Computed values

According to HSE06, interstitial O in Y3ScO6 (space group Cmc21) has a transition level above valence band (+2/+1) of 0.72 eV, a transition level below conduction band (+2/+1) of 4.67 eV, a transition level above valence band (+1/0) of 0.82 eV, a transition level below conduction band (+1/0) of 4.58 eV, a transition level above valence band (0/-2) of 2.00 eV and a transition level below conduction band (0/-2) of 3.40 eV.